(101) surface of α-cristobalite SiO2 with 4.9 Q³ silanols/nm², band of the antisymmetric B-O stretch of OH bonded to B (one mode per cell) at the reacting site before the step B-O-H* + HfCl4 → B-O-HfCl3* + HCl (earlier: BCl3 binds at O-H and loses Cl as HCl, then H2O replaces the grafted group's Cl with OH, releasing HCl (twice)), in-plane cell area of 1.6 nm² by DFT (PBEsol) (remark: such values missed their lab check in r2SCAN+rVV10) → vibrational frequency in the harmonic approximation 1349 1/cm